Simulation summary

MoSiC2 (space group P63mc), -1% biaxial strain in the (0001) plane by MACE-MPA-0 (machine-learned potential) -> volume 11.5 Å³ per atom